{"formula": "Ag1 Al2 Ti1", "sg": "P4/mmm", "case": "at 6 GPa", "xc": "r²SCAN", "remark": "without LO-TO splitting", "highest optical phonon frequency at Γ [cm^-1]": 370}